Compound, Symmetry, System, Theory, Remark, Result
(101̄0) MgS surface, "P6₃mc, hexagonal", 7.0 Å film, DFT-PBE, -, ionisation energy 6.6 eV
(110) rock-salt CaO surface, "Fm3̄m, cubic", 6.8 Å film, DFT-PBE, -, ionisation energy 3.7 eV
BeBrCl, Ima2, -, DFT (LDA), doubtful: it includes the strain energy of another functional's geometry, formation energy per atom -1.4 eV/atom
(100) GeSc₂Te₄ surface, "I4̄m2, tetragonal", 8.7 Å film, DFT-PBEsol, -, ionisation energy 4.7 eV
Ge₃Si, "P3m1, trigonal", -, DFT (LDA), -, calculated largest gap near EF 0.416 eV; calculated highest occupied to lowest unoccupied eigenvalue gap 0.416 eV
(100) TiNiSi₂ surface, "Pmmn, orthorhombic", 3.8 Å film, PET-OMat-S (machine-learned potential), -, specific surface energy 1.4 J/m²
CuSnO₂, "P4mm, tetragonal", "two-dimensional (2D) nanosheet, 2 layers", PBEsol+D3, doubtful, density of states within about 0.2 eV of the Fermi energy 0.321 states/eV per atom
InGa₃Te₂S₂, "P3m1, trigonal", -, HSE06@PBE, "doubtful: the step to a band edge, which was taken from another method's bands, may not hold here", calculated highest occupied to lowest unoccupied eigenvalue gap 0.095 eV
(0001) ilmenite CdSnO₃ surface, "R3̄, rhombohedral", 20.0 Å film, vdW-DF-cx, -, ionisation energy 6.3 eV
Ag₂ZnSnO₄, "P3̄m1, trigonal", "silver-site magnesium (Mg_Ag), 25% Mg", PW91, "doubtful: the average over energy may be far from the value at the Fermi level itself, and can even change the other way", density of states within about 0.4 eV of the Fermi energy 0.473 states/eV per atom
(112̄0) MgZnO₂ surface, "P3m1, trigonal", 8.2 Å film, DFT-PBE, -, ionisation energy 5.7 eV
BaSrTi2O6, P4/mmm, -, DFT-PBE, -, maximum zone-centre phonon frequency ω_max of the modelled cell 721.1 1/cm